Simulation summary

| Formula | Space group | Theory | Remark | Theoretical E$_g$ [eV] | expt. |
|---|---|---|---|---|---|
| Ba3Dy4O9 | R32 | HSE06 | 4f levels left out | 4.72 | - |
| Zn$_2$HfO$_4$ | P4$_1$22, no. 91 | r2SCAN | - | 3.43 | - |
| AuInSe$_2$ | I$\bar{4}$2m, no. 121 | HSE06 | - | 2.33 | - |
| LuAlO3 | Pnma | r2SCAN | - | 6.77 | - |
| Sr3AlAs3 | Cmce | HSE06 | - | 1.59 | - |
| YZrGa | I4/mmm | r2SCAN | - | 0.00 | - |
| Pb$_7$PdGa$_{16}$Te$_{16}$Se$_{16}$ | P1, no. 1 | HSEsol | - | 1.35 | - |
| stannite-type CZGeSe | - | r2SCAN+rVV10 | - | 0.11 | Cu2ZnGeSe4 (phase not stated): band gap = 1.6 eV (direct) |